DFT results

LaRhO3 (Pnma) by HSE06 → calculated E_gap 2.14 eV [experimental value: band gap = 1.35 eV]
CsMgF3 (P63/mmc) by HSE06 → calculated E_gap 8.95 eV
Tl6SnI10 (P-31m) by HSE06 → calculated E_gap 0.98 eV
MgH2 (Pn-3m) by HSE06 → calculated E_gap 4.34 eV
LiMg2NCl2 (P-3m1) by HSE06 → calculated E_gap 4.08 eV
NaGa2H7 (R-3) by r2SCAN → calculated E_gap 4.68 eV
Mg2SiS4 (I-4) by r2SCAN+rVV10 → calculated E_gap 3.32 eV
YNi4Al (Cmmm) by r2SCAN → calculated E_gap 0.00 eV
Ge4AsPS4 (C2/m) by HSE06 → calculated E_gap 0.94 eV
TiNF (Imma) by HSE06 → calculated E_gap 2.35 eV
CsBi2Br7 (P-1) by HSEsol → calculated E_gap 3.73 eV
LiYSiSe4 (Ama2) by GW (G₀W₀@r2SCAN) → calculated E_gap 3.03 eV